Within DFT-r2SCAN, the (100) face of manganese copper sulfide MnCu4S5 [I-4] (16.2 Å film) is found to have a magnetization M of 0.15 μB per atom. Within r²SCAN+rVV10, an oP10-chromium tetraboride(001) slab (8.5 Å film) is found to have a magnetization M of 0.11 μB per atom. Within DFT (LDA), gamma-nickel orthosilicate is found to have a magnetization M of 0.57 μB per atom. The (10-10) face of MgFe2 intermetallic [P63/mmc] (12.4 Å film) was studied in DFT-PBEsol, where its magnetization M equals 1.20 μB per atom. Within DFT-PBEsol, the (11-20) face of SrCaNi3 intermetallic [P3m1] (6.0 Å film) is found to have a magnetization M of 0.16 μB per atom. The (10-10) face of niobium manganese arsenide NbMnAs [P-62m] (22.3 Å film) was studied in DFT-HSE06 (remark: not the ground state), where its magnetization M equals 1.17 μB per atom. A (100) thin film of yttrium zirconium germanide YZrGe (about 8 Å thick (on the ordered crystal's own axes), with Tb for the outermost Y) was studied in DFT-PBEsol, where its magnetization M equals 1.08 μB per atom. Within HSEsol, the (101) surface of Pt4NiAu [P4/mmm] (10.7 Å film) is found to have a magnetization M of 0.34 μB per atom.